{"compound": "BeCd2O3", "space_group": "Imm2", "method": "PBEsol", "remark": "doubtful", "orientationally averaged effective hole mass (harmonic average) [m0]": 0.329}
{"compound": "AsBi2Ca4Mg2Sb", "space_group": "Cm", "method": "r²SCAN", "ρ_calc [g/cc]": 4.683, "⟨d_NN⟩ [angstrom]": 2.949, "cell length a [angstrom]": 17.54, "unit-cell parameter b [angstrom]": 4.610, "cell parameter along the c axis [angstrom]": 7.224, "β (conventional cell) [deg]": 90.29}